{"formula": "a free-standing (101) film of 8 cation layers cut from polar orthorhombic (Pca21) ZrO2", "case": "polar axis c, with 2 H2O taken up on each face and 1 × (H⁺ taken off on the positive face and H⁺ added on the negative face) per 37 Å² cell", "xc": "r2SCAN+rVV10", "remark": "not checked against measurements", "effective coordination number (ECoN) of cation layer 7 from the positive polar face": 6.9, "effective coordination number (ECoN) of cation layer 8 from the positive polar face": 6.2}
{"formula": "a free-standing (101) film of 12 cation layers cut from polar orthorhombic (Pca21) HfO2", "case": "polar axis c, with 1 × (OH⁻ added on the positive face and H⁺ added on the negative face) per 36 Å² cell", "xc": "r2SCAN+rVV10", "remark": "not checked against measurements", "effective coordination number (ECoN) of cation layer 7 from the positive polar face": 6.8, "effective coordination number (ECoN) of cation layer 8 from the positive polar face": 6.8, "effective coordination number (ECoN) of cation layer 9 from the positive polar face": 6.8, "effective coordination number (ECoN) of cation layer 10 from the positive polar face": 6.8, "effective coordination number (ECoN) of cation layer 11 from the positive polar face": 6.5, "effective coordination number (ECoN) of cation layer 12 from the positive polar face": 5.1}
{"formula": "a free-standing (101) film of 7 cation layers cut from polar orthorhombic (Pca21) Hf0.5Zr0.5O2", "case": "polar axis c, Hf and Zr in alternate planes, bare", "xc": "r2SCAN+rVV10", "remark": "not checked against measurements", "effective coordination number (ECoN) of cation layer 7 from the positive polar face": 4.8}
{"formula": "unsupported (110) nanosheet of 16 cation layers taken from cubic rock-salt ZnO (Fm-3m)", "case": "bare", "xc": "r2SCAN+rVV10", "remark": "not checked against measurements", "effective coordination number (ECN) in cation layer 7 from the surface, top and bottom averaged": 6.0, "effective coordination number (ECN) in cation layer 8 from the surface, top and bottom averaged": 6.0}